We ran GW (G₀W₀@r²SCAN) on C6Cl4S4 (P21/c) and found that its calculated band-gap energy is 3.12 eV.

When Co$_{4}$NbPt (F-43m) is calculated with LDA (remark: without LO-TO splitting), the maximum zone-center phonon frequency (no LO-TO splitting) is 396 cm-1.

When Au$_{2}$Ni (Cmmm) (chemically ordered, Cmmm) is calculated with r²SCAN, the theoretical density is 16.42 g/cm³, the average nearest-neighbor distance is 2.680 Å, the lattice parameter a is 4.107 Å, the b-axis lattice constant is 12.25 Å and the unit-cell edge length c is 3.640 Å.

When AgBa$_{2}$O$_{6}$Sb (I4/m) (uniaxially strained by +1.2% along [001]) is calculated with HSE06, the calculated minimum direct band gap is 2.276 eV, the E$_{strained}$ − E$_{unstrained}$ is 0.556 meV/atom and the uniaxial stress σ (positive in tension) is 1.030 GPa.